Computed values

Compound; Symmetry; Method; Remark; c-axis component of the lattice thermal conductivity tensor at 300 K [W m⁻¹ K⁻¹]
Cd₅MgS₅Se; P3m1; r²SCAN; doubtful; 7.098
Mg₃Cd₂ZnSe₆; P3m1; r²SCAN; doubtful; 3.528